Computed values

r²SCAN ΔSCF on r²SCAN+rVV10 geometries predicts that a surface Zn atom (bonded to 4 O; 1.3 Å below the adsorbate-free surface's top heavy atom; one of 2 alike) beside the adsorbed product of the step O-H* + Ti(OiPr)4 → O-Ti(OiPr)3* + iPrOH on hydroxylated wurtzite ZnO(0001) (5.6 bridging OH/nm²) (adsorbed at an areal density of 0.92/nm²) (remark: its lab check passed, but had no case like this; the slab has an unscreened polarization field; the product may have lower forms) has a final-state (screening) part of the Zn 2p3/2 shift (relative to the substrate's own line) of 0.16 eV.